crystal & space group & system & functional & computed energy band gap [eV] & measured \\
\hline
Zr3Pd & Pm-3n & - & HSE & 0.00 & - \\
Cd$_{2}$AsCl & R3m, rhombohedral & - & WC & 0.00 & - \\
Ta$_{2}$TiWCo$_{8}$ & P$\bar{4}$m2, tetragonal & - & N12 & 0.00 & - \\
titanium(IV) oxide(B) & C2/m, monoclinic & [100] axis strained by +1%, remaining dimensions unchanged & WC & 2.73 & TiO2 (TiO2 (B), C2/m): band gap = 3.0 eV (n-type) \\